When the lanthanum bismuth aluminum oxide LaBiAl2O6 (R3) ((0001) in-plane biaxial strain of +3%) is calculated with r²SCAN, the volume is 11.5 Å³/atom.
When the indium gallium aluminum antimonide In4Ga3AlSb8 (P-4m2) is calculated with GGA-PBEsol, the elastic constant C44 is 30.58 GPa, the Poisson's ratio (Hill average) is 0.282, the Vickers hardness (empirical estimate) is 3.571 GPa, the longitudinal speed of sound in a polycrystal is 3.772 km/s, the transverse speed of sound in a polycrystal is 2.077 km/s and the elastic Debye temperature is 218.0 K.
When La6Al3ZnCd2 intermetallic (Cmmm) is calculated with GGA-PBEsol, the bulk modulus is 51 GPa.
When LaSbS2F2 (Pmn21) is calculated with r²SCAN, the lowest optical phonon at the zone centre (negative if imaginary) is -81.91 cm⁻¹, the mean electronic relative permittivity is 5.692 and the long-wavelength refractive index (mean over directions) is 2.386.
We ran r²SCAN on Cd3Ag3Al2 intermetallic (P-62m) (remark: doubtful: two programs disagree under PBEsol) and found that its lattice constant c is 2.891 Å.
We ran GGA-PBEsol on Ti2PdNi3Al2 intermetallic (P-4m2) (strained +1.5% in shear between [001] and [100]) and found that its density of states within about 0.2 eV of the Fermi level is 0.819 states/eV per atom, its energy relative to the unstrained cell is 0.578 meV/atom and its shear stress is 1.132 GPa.
We ran LDA on Cd2AsI (I-42d) (pressure: 3 GPa) and found that its volume is 29.7 Å³/atom.
We ran r²SCAN on In4Al3Sb4As3 (R3m) and found that its density is 4.999 g/cm³, its mean distance to the nearest neighbour is 2.627 Å, its lattice constant a is 4.373 Å, its lattice constant c is 75.33 Å and its mean distance from the In site to its 4 nearest neighbours is 2.745 Å.
When the potassium aluminum silicide KAlSi (P63/mmc) is calculated with rMGGAC, the mean electron mass is 0.39 m_e.
When ScMo5 intermetallic (C2/m) is calculated with GGA-PBEsol, the density of states within about 0.2 eV of the Fermi level is 0.677 states/eV per atom, the shear modulus (Hill average) is 96.26 GPa, the Young's modulus (Hill average) is 251.5 GPa, the Poisson's ratio (Hill average) is 0.306, the longitudinal speed of sound in a polycrystal is 6.136 km/s and the transverse speed of sound in a polycrystal is 3.242 km/s.
We ran GGA-PBEsol on GaAl7As8 (P3m1) and found that its volume is 22.8 Å³/atom.
When Pb3Hg2SSe4 (R3m) is calculated with r²SCAN (remark: without LO-TO splitting), the top optical phonon is 217 cm-1.